Computed values

Formula  Symmetry  Case  Functional  Remark  Result  experimental value
h-BN  P63/mmc  at 2 GPa  PBEsol on HSE06 bands + SOC  doubtful  electron mobility at 300 K (along c) 5.392 cm²/(V s)  BN (hexagonal, P63/mmc) at ambient pressure: electron mobility = 50 cm²/(V s)
GeSiC2  P-4m2  at 10 GPa  PBEsol on HSE06 bands + SOC  -  electron mobility at 300 K (along c) 2490 cm²/(V s)  -
trigonal germanium monosulfide  P3m1  -  PBEsol on HSE06 bands + SOC  doubtful  electron mobility at 300 K (along c) 69.02 cm²/(V s)  -
trigonal beryllium selenide  P$\bar{3}$m1  -  PBEsol on HSE06 bands + SOC  doubtful  electron mobility at 300 K (along c) 36.79 cm²/(V s)  -
trigonal Ge$_{2}$Si  P$\bar{3}$m1  -  PBEsol on HSE06 bands + SOC  -  electron mobility at 300 K (along c) 826.1 cm²/(V s); electron mobility at 300 K (normal to the strained plane) 826.1 cm²/(V s); hole mobility at 300 K (mean over directions) 3904 cm²/(V s); hole mobility at 300 K (in the basal plane) 5298 cm²/(V s); hole mobility at 300 K (along c) 1117 cm²/(V s); hole mobility at 300 K (in the strained plane, on average) 5298 cm²/(V s)  -
SnGeSi4  I-4m2  -  PBEsol on HSE06 bands + SOC  -  electron mobility at 300 K (along c) 60.57 cm²/(V s); electron mobility at 300 K (normal to the strained plane) 60.57 cm²/(V s); hole mobility at 300 K (in the basal plane) 5107 cm²/(V s); hole mobility at 300 K (in the strained plane, on average) 5107 cm²/(V s)  -
MgCdSeTe  R3m  at 1 GPa  PBEsol on HSE06 bands + SOC  -  electron mobility at 300 K (along c) 487.9 cm²/(V s); hole mobility at 300 K (mean over directions) 91.72 cm²/(V s); hole mobility at 300 K (in the basal plane) 131.9 cm²/(V s); hole mobility at 300 K (along c) 11.33 cm²/(V s)  -